Task: estimate the r2SCAN+rVV10 result for Mg3GaAlO6 (R3m) (remark: doubtful).
Answer: directionally averaged hole effective mass (harmonic mean) 4.091 m_0

Q: What does SevenNet-0 (machine-learned potential) give for Ge3Si (P3m1, trigonal) (-4.5% biaxial strain in the (0001) plane)?
A: The strain energy Es is 30.56 meV/atom and the half-trace of the in-plane stress tensor (compression negative) is -5.045 GPa.

Q: What does PBEsol give for RuCo3NiSi10 (Cm, monoclinic) (at 8 GPa)?
A: The calculated band gap is 0.00 eV.

Task: estimate the r2SCAN result for Li2CdGeSe4 (I-42m, tetragonal).
Answer: mean atomic volume 24.5 Å³ per atom

Q: What does PBEsol give for WP2 (C2/m, monoclinic)?
A: The electronic density of states near the Fermi level (within about 0.2 eV) is 0.274 states/eV per atom.

Experiment gives MnO (manganosite, cubic, Fm-3m) a density of 5.37 g/cm³.
Q: What does LDA give for MnO (I-4m2, tetragonal)?
A: The ρ_calc is 5.214 g/cm3, the mean NN distance is 1.947 Å, the a-axis length is 3.270 Å, the c-axis lattice parameter is 4.226 Å and the Mn-site bond length averaged over the 4 nearest neighbours is 1.947 Å.

Q: What does LDA give for Nb2S5 (Cmmm, orthorhombic)?
A: The electronic density of states near the Fermi level (within about 0.2 eV) is 0.571 states/eV per atom and the relative energy E_rel (reference: I4/mmm structure) is -174.0 meV/atom.

Task: estimate the PBE result for In2CO (R-3m).
Answer: mean atomic volume 14.0 Å³ per atom